## α-quartz germanium dioxide, (0001) slab, 9.6-Å-thick slab
DFT (PBE) results
ionization energy: 8.25 eV

## rock-salt magnesium selenide (Fm-3m), (001) slab, 13.6-Å-thick slab
r2SCAN meta-GGA results
ionization energy: 5.55 eV

## GaInO3 (R-3), (0001) slab, 14.1-Å-thick slab
DFT (PBEsol) results
ionization energy: 6.22 eV

## In2TeSe (R3m), freestanding sheet, number of layers: 3
PBEsol+D3(BJ) results
remark: doubtful
ionization energy: 4.85 eV

## InAl3As4 (Cm), (010) slab, 6.1-Å-thick slab
DFT (PBEsol) results
ionization energy: 5.28 eV

## anatase (titanium dioxide), (110) slab, 5.3-Å-thick slab
LDA+U results
ionization energy: 7.41 eV
experiment: TiO2 (anatase, I41/amd): ionisation energy 7.3 eV (valence band maximum relative to vacuum)

## BeCd2SSe2 (Imm2), (010) surface, 6.1 Å film
DFT (PBEsol) results
ionization energy: 5.23 eV

## Zn5S2Se2Te (I-4m2), (100) slab, 8.1-Å-thick slab
PBE+D3(BJ) results
ionization energy: 5.28 eV

## InGa4As3Sb2 (Cm), (010) slab, 6.3-Å-thick slab
DFT-LDA results
ionization energy: 4.91 eV

## MoSSe (P-3m1), freestanding sheet, thickness 1 layer
r²SCAN+rVV10 results
remark: doubtful
ionization energy: 5.48 eV

## boron nitride (BN) (Fmm2), freestanding sheet, thickness 1 layer
DFT-LDA results
ionization energy: 6.12 eV

## TiCrO4 (Pmn21), (100) slab, 8.7-Å-thick slab
DFT (PBEsol) results
ionization energy: 5.33 eV

## gallium antimonide (GaSb), (110)-oriented film, thickness ~13 Å, As replacing the outermost Sb atoms
DFT (PBEsol) results
ionization energy: 4.62 eV

## tantalum pentoxide (Ta2O5) (Cmmm), (110) slab, 11.1-Å-thick slab
DFT (PBEsol) results
ionization energy: 6.55 eV

## K2NiF4-type Ba2ZrO4, (001) slab, 20.2-Å-thick slab
DFT-LDA results
ionization energy: 4.15 eV

## MgZnO2 (Pmn21), (100) slab, 8.3-Å-thick slab
PBE+D3(BJ) results
ionization energy: 5.63 eV

## Pb5S3Se2 (R-3m), (11-20) slab, 4.2-Å-thick slab
r2SCAN meta-GGA results
ionization energy: 4.95 eV

## sodium hydride (NaH) (Fm-3m), (110) slab, 10.2-Å-thick slab
DFT-LDA results
ionization energy: 4.10 eV

## zinc-blende aluminum arsenide, (110) slab, 10.1-Å-thick slab
DFT (PBEsol) results
ionization energy: 5.34 eV
experiment: AlAs (F-43m): ionisation energy 6 eV

## NaLiSe (F-43m), (110) slab, 18.4-Å-thick slab
SCAN results
remark: doubtful: the cells may differ in a second way, such as a distortion that only some of them made, so their differences needn't come from the stated change
ionization energy: 4.65 eV

## Li2TaSbO6 (R-3), (11-20) slab, 5.2-Å-thick slab
HSE06@PBE results
ionization energy: 7.91 eV

## CdAl2SnSb4 (Cm), (010) slab, 11.2-Å-thick slab
DFT (PBEsol) results
ionization energy: 4.73 eV

## K4ZnP2 (R-3m), (11-20) surface, 8.5 Å film
r2SCAN meta-GGA results
ionization energy: 2.82 eV

## Ga3AsSb2 (I-4m2), (100) slab, 4.2-Å-thick slab
HSE06 hybrid DFT results
ionization energy: 5.21 eV